Calculations on the (001) surface of SnGeO4 [P21/c, monoclinic] (4.9 Å thick layer) with hybrid DFT (HSE06) yield a calculated smallest valence-to-conduction band gap at the same k-point of 2.548 eV.

Calculations on LaYO3 [C2/m] with DFT (PBEsol) yield an a-axis lattice constant of 13.44 Å, a b lattice parameter of 3.812 Å, a unit cell dimension c of 6.499 Å, a ρ of 6.237 g/cm³, an average nearest-neighbour interatomic distance of 2.287 Å and a conventional unit cell angle β of 118.1 °.

With PET-OMat-S (machine-learned potential), we obtain for MoW [Cmmm, orthorhombic] a mean atomic volume of 16.0 Å³ per atom.

Calculations on Ti3Sr2BaO9 [P4/mmm, tetragonal] with DFT (PBEsol) yield an a-axis lattice constant of 3.922 Å and a unit cell dimension c of 11.76 Å.

With DFT (PBEsol), we obtain for the (100) surface of SnPbSe2 [P4/nmm, tetragonal] (4.3 Å thick layer) a calculated bandgap of 1.27 eV.

Calculations on chlorine incorporated on the sulfur sublattice (site 2 of 2) in Cd3S2Se [P3m1, trigonal] (1 in every 8 substituted) with DFT (r2SCAN) yield an a-axis lattice constant of 4.253 Å, a unit cell dimension c of 10.40 Å, an average distance from the dopant site to its 4 nearest neighbors of 2.784 Å and a change in cell volume per atom of 2.453 %.

Calculations on silver incorporated on the copper sublattice in Sn2Ni2CuAu3 [Amm2, orthorhombic] (1 in every 4 substituted) with MACE-MPA-0 (machine-learned potential) (remark: doubtful: it relaxed to a cell whose proportions differ from the given one's by over 8%) yield a substitution energy E_sub of 0.32 eV.

Calculations on the (110) surface of cristobalite-like GeSe2 [I-42d, tetragonal] (12.2 Å thick layer) with DFT (PBE) yield a conduction band minimum below the vacuum level of 4.47 eV.

With DFT-LDA, we obtain for mercury incorporated on the gallium sublattice (site 2 of 4) in Ga4TeSe2S [P3m1, trigonal] (1 in every 16 substituted) (remark: doubtful: it includes the strain energy of another functional's geometry) a substitution energy E_sub of 1.00 eV.

Calculations on the (100) surface of theta-Al2O3 (5.8 Å thick layer) with hybrid DFT (HSE06) yield a calculated bandgap of 5.86 eV. As measured, bulk Al2O3 (θ, C2/m) has a band gap of 7.4 eV.

With PET-OMAD-S (machine-learned potential), we obtain for Zn3SSe2 [P3m1, trigonal] a mean atomic volume of 21.3 Å³ per atom.

With DFT (PBE), we obtain for the (110) surface of tetra-auricupride (CuAu) (8.1 Å thick layer) a workfunction of 4.91 eV.

With DFT (PBEsol), we obtain for the (11-20) surface of IrRu [R-3m, rhombohedral] (8.1 Å thick layer) a surface energy of 3.44 J/m2.

With DFT-LDA, we obtain for the (010) surface of InScN2 [C2/m, monoclinic] (8.0 Å thick layer) a workfunction of 4.51 eV.

Calculations on the (110) surface of bcc Fe (9.8 Å thick layer) with SevenNet-l3i5 (machine-learned potential) yield a surface energy of 1.52 J/m2. Experimentally, Fe (Im-3m) has a mean surface energy of 1.95 J/m².

With DFT (PBE), we obtain for a (110) surface slab of CoVSi (thickness ≈ 12 Å, indices referred to the ordered cell, Ti substituted for the outermost Si) a magnetic moment per atom of 0.08 μ_B/atom.